Calculated properties

GaAs, pair made of a substitutional Mg impurity at the Ga site and the H interstitial, charge 0, Cs symmetry, atom: the defect's Mg, with 1 H and 3 As as neighbours
functional: r2SCAN
remark: the cell may be too small
maximum eigenvalue of the atom's 3×3 on-site Hessian block (all other atoms frozen): 10.4 eV/Å²
middle eigenvalue of the on-site force-constant matrix with all other atoms held fixed: 9.41 eV/Å²
lowest eigenvalue of the single-atom Hessian (all other atoms frozen): 3.27 eV/Å²